Computed values

Crystal & Symmetry & Method & Result \\
\hline
OsPt3B & R-3m, rhombohedral & r²SCAN & mass density 19.58 g/cm3; energy above the convex hull of competing phases 116 meV/atom; atomisation energy per atom 6.34 eV/atom; density of states at the Fermi energy 1.18 per eV per atom \\
Ti2NiSn & P-4m2, tetragonal & r²SCAN & mass density 6.65 g/cm3; energy above the convex hull of competing phases 85 meV/atom; atomisation energy per atom 4.71 eV/atom; density of states at the Fermi energy 0.31 per eV per atom \\
SrGa2O4 & P2_1/m, monoclinic & r²SCAN & ΔE_f -2.4 eV/atom \\
ThUGaAl3 & R3m & GGA-PBE & calculated band gap 0.0 eV \\
Ca3Mg5Cu2P6 & P3m1, trigonal & HSE & calculated direct band gap 2.05 eV \\
Bi2MgTiO6 & I4mm, tetragonal & HSE & calculated direct band gap 3.67 eV \\
Ni9Sb4As6 & P2_1/m, monoclinic & r²SCAN & net magnetization 0.0 μ_B/atom \\
Na2CuAg3 & P6_3/mmc, hexagonal & r²SCAN & calculated band gap 0.0 eV \\
Ba2Zn3O4Cl2 & I4/mmm, tetragonal & r²SCAN & net magnetization 0.0 μ_B/atom \\
NiRh2Te4 & C2/m, monoclinic & r²SCAN & calculated band gap 0.0 eV \\
Zr2BBr2 & R-3m, rhombohedral & r2SCAN+D4 & ΔE_f -1.4 eV/atom \\
BaAu & I4_1/amd, tetragonal & GGA-PBE & net magnetization 0.0 μ_B/atom \\
LiGaSi2N4 & I-4, tetragonal & r²SCAN & shear elastic modulus 129 GPa; modulus of elasticity 319 GPa \\
Na3AlBr6 & R-3, rhombohedral & HSE & calculated direct band gap 4.70 eV \\
Ta3S2 & P2_1, monoclinic & r²SCAN & net magnetization 0.0 μ_B/atom \\
FER zeolite (SiO2) at 8 bar and 298 K & - & PBE-D3(BJ) & E − E_quartz 10.3 kJ/mol per T \\